Calculated properties

- heavily doped AlAs (F-43m) with 1.56% substitution of Al by Si ([Si] = 3.4×10²⁰ cm⁻³), periodic array of neutral dopants, at the undoped r2SCAN lattice, no spin-orbit coupling: HSE06 on r2SCAN geometries (remark: this method missed its lab check) theoretical change in the band gap (undoped host with as many electrons in jellium) -0.023 eV, optical effective mass (undoped host with as many electrons in jellium) 0.362 m_e, unscreened plasma energy (undoped host with as many electrons in jellium) 1.14 eV
- TiSi (space group Pnma), Fe diffusing by the vacancy mechanism, on Ti's site, paired with a vacancy of Ti, axes b < c < a, rich limits set by the pure elements or spontaneous vacancies, ignoring other compounds: optB86b-vdW on r2SCAN geometries (remark: the same calculation in r2SCAN missed its lab check; diffusion in real samples may be far faster) activation energy of diffusion with equilibrium vacancies (Ti-rich) 6.05 eV, activation energy of diffusion with equilibrium vacancies (Si-rich) 4.51 eV
- ZrB2 (space group P6/mmm), Rh diffusing by the vacancy mechanism, on Zr's site, paired with a vacancy of Zr: optB86b-vdW on r2SCAN geometries (remark: the same calculation in r2SCAN missed its lab check; may not be converged with the cell's size) activation energy of diffusion at a fixed vacancy concentration 4.19 eV
- ZnO:Ti (P63mc, [Ti] = 2.6×10²¹ cm⁻³, 6.25% of Zn sites), periodic array of neutral dopants, at the undoped r2SCAN lattice, site symmetry m, no spin-orbit coupling: TASK on r2SCAN geometries (remark: not checked against measurements; another form is close in energy, and other methods may prefer it) mean energy of the third-lowest majority-spin Ti d level in the conduction band (above the valence band edge) 4.88 eV, bottom of the third-lowest majority-spin Ti d level in the conduction band (above the valence band edge) 4.39 eV, top of the third-lowest majority-spin Ti d level in the conduction band (above the valence band edge) 5.55 eV, filling of the third-lowest majority-spin Ti d level in the conduction band 0.0 %, share on Ti of the third-lowest majority-spin Ti d level in the conduction band 67 %